Li2SeO4 in Cmcm by PBEsol => formation energy -1.48 eV/atom; vs lab value: Li2SeO4 (R-3): formation enthalpy -1127.7 kJ/mol (single crystal, 298.15 K, solution calorimetry)
Sc$_2$AsPO$_8$ in I$\bar{4}$m2 by LDA => formation energy -2.87 eV/atom
Ti$_2$InN$_3$ in P$\bar{3}$m1 by MACE-MPA-0 (machine-learned potential) => formation energy -0.97 eV/atom
NiCu in P$\bar{6}$m2 by SevenNet-l3i5 (machine-learned potential) => formation energy 0.02 eV/atom
Ni$_2$Cu$_3$Al$_5$ in Cm by r2SCAN => formation energy -0.39 eV/atom
Al$_2$In$_2$GaP$_3$As$_2$ in Pm by MS2 (remark: doubtful: it includes the strain energy of another functional's geometry) => formation energy -0.42 eV/atom
1T-SnSe$_2$ in P$\bar{3}$m1 by r2SCAN+rVV10 (remark: doubtful: it includes the strain energy of another functional's geometry) => formation energy -0.45 eV/atom; vs lab value: formation enthalpy -124.7 kJ/mol (298 K)
NbWSe$_2$Te$_2$ in P$\bar{6}$m2 by vdW-DF (remark: doubtful: it includes the strain energy of another functional's geometry) => formation energy -0.32 eV/atom
GeSi$_3$C$_3$Sn in Cm by revTPSS (remark: doubtful: it includes the strain energy of another functional's geometry) => formation energy 0.39 eV/atom
3C-SiC by PBE+D3 (remark: doubtful: it includes the strain energy of another functional's geometry) => formation energy -0.29 eV/atom; vs lab value: formation enthalpy -0.338 eV/atom (β, cubic, 298 K)
SrAlInS$_4$ in Ama2 by PBE+D3(BJ) (remark: doubtful: it includes the strain energy of another functional's geometry) => formation energy -1.36 eV/atom
LiSbTe$_2$ in P$\bar{3}$m1 by PBE (remark: doubtful: it includes the strain energy of another functional's geometry) => formation energy -0.43 eV/atom
ZrSe$_3$ in P2$_1$/m, nanosheet, 1 monolayer by r2SCAN+D3(BJ) => formation energy -1.19 eV/atom
Cs$_2$PbSnBrCl$_5$ in P4/mmm by PBEsol => formation energy -1.50 eV/atom
PtCdPb in F-43m by MACE-MPA-0 (machine-learned potential) => formation energy -0.22 eV/atom
Hf2Sn2S3Se5 in Cm, sheet, 1 layer by r2SCAN+rVV10 (remark: doubtful: it includes the strain energy of another functional's geometry) => formation energy -1.01 eV/atom
CoNiAl$_2$ in P4/mmm by PBEsol => formation energy -0.64 eV/atom
InGaSeTe in C2 by PBE => formation energy -0.35 eV/atom
WMoTe4 in Pmma by r2SCAN+rVV10 (remark: doubtful: it includes the strain energy of another functional's geometry) => formation energy -0.19 eV/atom
Mg$_3$As$_2$ in Pn$\bar{3}$m by PBEsol => formation energy -0.44 eV/atom; vs lab value: Mg3As2 (cubic, Ia-3): formation enthalpy -421 kJ/mol
NbWS$_4$ in Pm, nanosheet, 1 monolayer by PET-OMat-S (machine-learned potential) (remark: doubtful: it includes the strain energy of another functional's geometry) => formation energy -0.94 eV/atom
alpha-GeSe in Pnma by PBE (remark: doubtful: it includes the strain energy of another functional's geometry) => formation energy -0.23 eV/atom; vs lab value: formation enthalpy -50.3 kJ/mol (298.15 K)
RbKSn$_8$P$_6$O$_{24}$ in R3 by PBE => formation energy -1.96 eV/atom
Y$_2$Sc$_4$AlGaN$_8$ in P1 by PET-MAD-S 1.6 (machine-learned potential) => formation energy -1.72 eV/atom
Hf3Ti2CN4 in R3m by MACE-MPA-0 (machine-learned potential) => formation energy -1.65 eV/atom
Br3CsMg in R-3m by SevenNet-0 (machine-learned potential) => formation energy -1.76 eV/atom
ScInN$_2$ in P4/mmm by PET-MAD-S 1.6 (machine-learned potential) => formation energy -1.05 eV/atom
Ni$_5$Cu in Cm by PBEsol (remark: doubtful: it includes the strain energy of another functional's geometry) => formation energy 0.06 eV/atom
In$_2$PAs in P3m1 by optB88-vdW => formation energy -0.22 eV/atom
Si3GeO8 in C2 by PBE => formation energy -2.49 eV/atom
Li$_3$PS$_4$ in I$\bar{4}$2m by PBE+D3(BJ) => formation energy -1.05 eV/atom
Cd$_5$S$_4$Te in I$\bar{4}$m2 by PET-OMat-S (machine-learned potential) => formation energy -0.59 eV/atom